Calculated properties

| Formula | Symmetry | Theory | Lowest optical phonon at the zone centre (negative if imaginary) [cm⁻¹] |
|---|---|---|---|
| Ga1 Rh2 V1 | I4/mmm, #139 | MACE-MPA-0 (machine-learned potential) | 116.5 |